{"formula": "elementary step BCl3* + * → BCl2* + Cl* on Rh(100)", "xc": "rev-vdW-DF2", "B-Cl bond length in the transition state (breaking bond) [angstrom]": 2.23, "magnitude of the imaginary frequency at the transition state in the rigid-slab approximation [cm⁻¹]": 172, "q_Bader(ads) at the TS [e]": -0.33, "ΔE_ZPE‡ for the forward reaction [eV]": -0.01}
{"formula": "AlH2Cl(a) → AlH2(a) + Cl(a) on the Al-terminated (10-11) face of Ni2Al3", "xc": "RPBE//rev-vdW-DF2", "forward barrier Ea,fwd, referenced to the adsorbed reactant [eV]": 0.22, "TS energy vs. gas-phase reactant [eV]": -1.59}
{"formula": "IrO2", "sg": "P42/mnm", "case": "B trapped at a vacancy of O, B next to 3 O, host Ir displaced off the lattice sites", "xc": "PBEsol on rescaled r²SCAN geometries", "remark": "not checked against measurements", "interstitial B–vacancy binding energy without zero-point correction (positive = attractive) [eV]": 0.95, "energy released when the vacancy captures an interstitial B atom (positive if exothermic, with r²SCAN zero-point correction) [eV]": 0.97}
{"formula": "monoclinic HfO2", "case": "W–vacancy defect pair (WHf–VO), O site, CN = 3 (Hf), d_avg = 2.08 Å, M = 1 μB (q = +3), 2 μB (q = +2)", "xc": "HISS", "remark": "the spin is unsure; the pair isn't bound at some charges; such values missed their lab check", "relaxation energy in charge state +3, from the equilibrium geometry of charge state +2 [eV]": 1.15, "Huang–Rhys factor in charge state +3, starting from the geometry of charge state +2": 25, "effective phonon frequency ħΩ for charge state +3 in the +3/+2 configuration coordinate diagram [meV]": 40, "relaxation energy in charge state +2, from the equilibrium geometry of charge state +3 [eV]": 1.15, "Huang–Rhys factor in charge state +2, starting from the geometry of charge state +3": 25, "effective phonon frequency ħΩ for charge state +2 in the +3/+2 configuration coordinate diagram [meV]": 40}
{"formula": "bilayer of MoSiGeN4 (N-Si-N-Mo-N-Ge-N from the bottom) on WSi2N4 in AbBcBbA CaAbAaC stacking", "case": "atomic planes listed from the bottom, A/B/C for anions, layers strained to share one in-plane unit cell", "xc": "optB86b-vdW", "remark": "not checked against measurements", "E_rel vs. AbBcBbA BcCaCcB stacking [meV per unit cell]": 0.10, "spacing of the atomic planes bounding the van der Waals gap [angstrom]": 2.988, "electrostatic potential step Δφ across the slab (vacuum above minus below) [mV]": -717.9, "in-plane rigid-layer mode frequency [cm⁻¹]": 15.9, "layer-breathing phonon frequency with the layers treated as rigid [cm⁻¹]": 28.7}
{"formula": "amorphous Ga-Zn oxide (Ga:Zn = 1:2)", "case": "Zn atom (neighbours O at 1.92, 1.96 and 2.31 Å; H at 1.62 Å; nearest metal Zn at 2.92 Å; 1.62 Å from the defect) at an O vacancy holding one H (charge -1; as H on metal; the missing O was bonded to 4 Zn; nearest metals Zn at 1.8 Å, Zn at 1.8 Å, Zn at 2.0 Å, Zn at 2.2 Å and Ga at 3.1 Å)", "xc": "HSE06 ΔSCF on r²SCAN geometries", "remark": "not checked against measurements; a learned potential made the glass; it may ionize in a larger cell; metals trap two of the electrons, and in HSE06 such forms are almost never as stable as charge +1; without the cell's charged background, about 0.2 eV higher per unit of positive charge", "Zn 2p core-level binding energy shift relative to the Zn average in the defect-free film [eV]": 0.15}
{"formula": "bare CuO(111)", "case": "reaction Cu(Me2amd)* + H(Me2amd)(g) → Cu(Me2amd)2* + H* (on O) (Me2amd = N,N'-dimethylacetamidinate) at a top Cu atom (originally bonded to 3 O), 1.39 nm² cell", "xc": "rev-vdW-DF2//r²SCAN+rVV10", "remark": "not checked against measurements; a state may be metastable; crowded by its periodic images; its electronic state is in doubt; r2SCAN+rVV10 distorts this crystal's cell", "ΔE of ligand uptake [eV]": -0.49}
{"formula": "hexagonal Ru", "sg": "#194", "case": "cleavage through a sheet of Nb on Ru sites in the (0001) plane, 3.95 Nb atoms/nm² (1 per 4 primitive surface cells), charge-neutral supercell, cleaved between atomic layers 2.13 Å apart", "xc": "r²SCAN+rVV10 on r²SCAN geometries", "remark": "not checked against measurements", "change in rigid work of separation per Nb atom relative to the pure crystal [eV]": -0.19, "σ_max of the rigid traction–separation curve (estimated at the r²SCAN peak position) [GPa]": 40.4, "relative change in maximum cleavage stress with respect to the pristine crystal, estimated at the separation where the r²SCAN traction peaks [%]": -3.7}
{"formula": "rutile SnO2", "sg": "#136", "case": "Cu dopant on a Sn site (CuSn), total spin moment of 3 μB in the 0 charge state and 2 μB in the -1 charge state", "xc": "DD-r²SCAN + one-dimensional multiphonon theory with HSE06 coupling", "remark": "the spin is unsure; the carrier changes its orbital on the way; from an extrapolated curve; near or past the s-wave limit, so it only shows fast capture; such values missed their lab check badly, and real capture can be far faster", "σp(T = 300 K) for direct multiphonon capture of a hole at a defect of charge -1 [cm²]": 9.4e-13}
{"formula": "the reaction CH3CH2I* → CH3CHI* + H* on Ir(111) precovered with 7.8 CO per nm²", "case": "1.03 nm² cell", "xc": "rev-vdW-DF2", "remark": "this method missed its lab check on clean surfaces' barriers; the layer rearranges into a higher form than its reference, and a lower one may exist; an adsorbed state may be short-lived; the barrier may be too high, as the path starts above the reactants' lowest state", "reverse barrier height, Eb,rev, from products at infinite separation on the surface [eV]": 1.18}
{"formula": "a-InZnO (In:Zn = 5:1)", "case": "O atom (bonded to 4 In at 2.10 to 2.34 Å), defect-free quenched configuration #6", "xc": "HSE06 on r²SCAN geometries", "remark": "such values missed their lab check; a learned potential made the glass", "¹⁷O QCC (C_Q) [MHz]": -2.23}
{"formula": "a Ti vacancy in a stack of amorphous HfO2 between TiN(001) electrodes", "case": "4.2 Å inside the electrode from interface 1, at a site bonded to 6 N, 8.6×10¹³ per cm²", "xc": "LAK", "remark": "one site in one model; only its sign was checked against measurements", "shift in electron barrier height (positive if the EWF increases) [eV]": -0.01}
{"formula": "amorphous In-Zn oxide (In:Zn = 2:1)", "case": "In atom (bonded to 6 O; to 4 O without the defect; 3.94 Å from the defect) at an O vacancy holding one H (charge +1; as H on metal; the missing O was bonded to 3 In; nearest metals In at 2.0 Å, In at 2.3 Å, In at 3.4 Å, In at 3.6 Å and In at 3.8 Å)", "xc": "LAK on r²SCAN geometries", "remark": "such values missed their lab check, which had only other elements; a learned potential made the glass", "quadrupole coupling constant C_Q of ¹¹⁵In [MHz]": 246}
{"formula": "4H-SiC", "sg": "P63mc", "case": "Ir on C's site, 4H polytype, quasi-cubic (k) C site, charge -1, Ir relaxed off the site, no free-carrier scattering, 1e20 defects/cm³, averaged over directions", "xc": "r²SCAN + T-matrix and Boltzmann transport", "remark": "this method missed its lab check on dopants that give free carriers; the defect's scattering is probably a little low", "lattice thermal conductivity κL at 200 K [W/(m K)]": 151, "lattice thermal conductivity κL at 400 K [W/(m K)]": 92.4, "lattice thermal conductivity κL at 600 K [W/(m K)]": 70.1}
{"formula": "zircon-type HfSiO4", "case": "N–vacancy defect pair (NO–VO), charge state +2, Cs symmetry", "xc": "HSE06 at r²SCAN's lattice", "N–Si bond length at the defect [angstrom]": 1.765}
{"formula": "Cl-decorated V_N near the interface between Si3N4 and the polar Al0.25Ga0.75N surfaces", "case": "1.2 Å deep in a-Si3N4 beyond interface no. 1 (metal-polar Al0.25Ga0.75N(0001))", "xc": "HSE06 hybrid DFT", "remark": "one site in one model; shallow levels aren't counted; includes a wider rearrangement of the stack", "stable defect charge at EF − EV = 0, with EV that of Al0.25Ga0.75N [e]": 2, "stable charge state for the Fermi level at the Al0.25Ga0.75N conduction band minimum [e]": 0.00}
{"formula": "hydroxylated monoclinic ZrO2(-111) surface (4.5 bridging OH/nm²)", "case": "C atom (bonded to 3 H and Ga; C-Ga 2.00 Å; one of 2 alike) of intact adsorbed GaMe3, adsorption density 0.75 nm⁻²", "xc": "r²SCAN ΔSCF on r²SCAN+rVV10 geometries", "remark": "its lab check passed, but had no case like this; a bond of the surface opens", "BE(C 1s) relative to E_vac of the surface prior to adsorption (single-line experimental calibration) [eV]": 287.84}
{"formula": "shorted FeCAP made of (001)-oriented Pca21 Hf0.5Zr0.5O2 and (111)-oriented, tantalum-terminated TaN electrodes", "case": "8 cation planes thick, ordered alloy, rock-salt TaN strained to fit the film, abrupt single-domain model, polarization counted from cubic fluorite, with 1 O added for each outermost cation at its top interface, polarized toward the top interface, planes counted from the interface that the polarization points away from", "xc": "r²SCAN+rVV10", "remark": "not checked against measurements; an electrode reconstructed", "avg. cation Bader charge, cation plane no. 1 [e]": 2.27, "avg. cation Bader charge, cation plane no. 2 [e]": 2.66, "avg. cation Bader charge, cation plane no. 3 [e]": 2.67, "avg. cation Bader charge, cation plane no. 4 [e]": 2.67, "avg. cation Bader charge, cation plane no. 5 [e]": 2.67, "avg. cation Bader charge, cation plane no. 6 [e]": 2.67}
{"formula": "reaction Al(Me-amd)(CH3)* → Al(Me-amd)* + CH3* on Al-terminated NiAl(100)", "case": "Me-amd: N,N'-dimethylacetamidinate", "xc": "optB88-vdW//rev-vdW-DF2", "remark": "the same calculation in rev-vdW-DF2 missed its lab check; the barrier may be too low, as DFT didn't follow the whole path", "forward barrier Ea,fwd, referenced to the adsorbed reactant [eV]": 1.13}
{"formula": "Ge(100)-(2×1):H,SH in which every dimer carries one SH and one H and every SH sits on the same side of the row", "case": "etch step (*Ge)2(*GeH)Ge(SH) + H2O(g) → (*Ge)2Ge(OH)(SH) + *GeH2 (H2O breaking the Ge-Ge dimer bond), site Ge coordinated initially by S (2.26 Å) plus Ge (2.45, 2.46, 2.50 Å), 1.28 nm² surface cell", "xc": "transition-state theory on RPBE//r²SCAN+rVV10", "remark": "r2SCAN+rVV10 missed its lab check on barriers", "log10 of the rate of passing over the activation barrier in s⁻¹ per available site, gas reactant at 1 Torr, 25 °C": -22.4, "log10 of the rate of passing over the activation barrier in s⁻¹ per available site, gas reactant at 1 Torr, 250 °C": -12.0, "log10 of the rate of passing over the activation barrier in s⁻¹ per available site, gas reactant at 1 Torr, 600 °C": -6.3}
{"formula": "O interstitial (O_i) near the interface, m-ZrO2(001) on a-SiO2", "case": "2.4 Å into the monoclinic ZrO2 from interface 1, bonded to 1 O at charge +2, bonded to 1 Si + 1 Zr at charge -2", "xc": "HSE06 hybrid DFT", "remark": "one site in one model; shallow levels aren't counted; includes a wider rearrangement of the stack; the defect moves or rebonds away from this site; its depth differs with its charge", "lowest-energy charge state with the Fermi level at the valence-band maximum of monoclinic ZrO2 [e]": 2, "stable charge state for a Fermi level at the conduction band bottom of monoclinic ZrO2 [e]": -2}
{"formula": "(001) SnF4", "case": "reaction Sn* + 4 F* + NMe3(g) → Sn vacancy + SnF4(NMe3)(g) at a top Sn atom (originally bonded to 6 F), periodic surface cell, 1.65 nm² in area", "xc": "ωB97M-V//r²SCAN+rVV10", "remark": "not checked against measurements", "net reaction energy per atom removed [eV]": 2.74}
{"formula": "amorphous indium gallium zinc oxide with an atomic ratio of In:Ga:Zn = 2:1:3", "case": "O atom (bonded to 1 In, 1 Ga and 1 Zn at 1.82 to 2.10 Å), defect-free quenched configuration #7", "xc": "r2SCAN meta-GGA", "remark": "such values missed their lab check; a learned potential made the glass", "¹⁷O QCC (C_Q) [MHz]": 4.97, "electric field gradient asymmetry parameter": 0.72}
{"formula": "4H-SiC:Ti (P63mc, [Ti] = 3.0×10²¹ cm⁻³, 6.25% of C sites)", "case": "r2SCAN cell dimensions of the dopant-free crystal, periodic neutral dopants, k site 4-fold coordinated by Si, local point group m, spin-orbit effects excluded", "xc": "r2SCAN meta-GGA", "remark": "not checked against measurements; the structure may be peculiar to so small a cell", "number of free charge carriers in the host bands per impurity atom": 0.00}